Computed values

rev-vdW-DF2//r2SCAN+rVV10 gives hydroxylated monoclinic HfO2(-111), with 2.3 terminal OH and 2.3 bridging OH per nm², after adsorbing 6.1 HF per nm² (1.31 nm² cell) (remark: a rebuilt layer, which a real surface needn't reach) a shift of the vacuum level from the unmodified surface (against the potential deep in the slab) of 0.16 eV. r2SCAN+rVV10 predicts that OH-bearing a-Al2O3 + 7.2 HF(ads)/nm² in a rearranged geometry (cell area 1.11 nm²) (remark: a rebuilt layer, which a real surface needn't reach; one patch of a glass that a learned potential made) has a shift of the vacuum level from the unmodified surface (against the potential deep in the slab) of 1.61 eV. HSE06//r2SCAN+rVV10 predicts that silicon (100) surface, initially bare with p(2×2) buckled dimers, with 8.5 × 10¹⁴ H atoms/cm² adsorbed (cell area 1.18 nm²) (remark: a rebuilt layer, which a real surface needn't reach; r2SCAN+rVV10 missed its lab check on level shifts) has a shift of the vacuum level from the unmodified surface (against the potential deep in the slab) of -0.39 eV. RPBE//r2SCAN+rVV10 predicts that α-quartz SiO2(0001) with 9.7 geminal silanols per nm², after adsorbing 2.8 HF per nm² (1.44 nm² cell) has a shift of the vacuum level from the unmodified surface (against the potential deep in the slab) of -0.04 eV.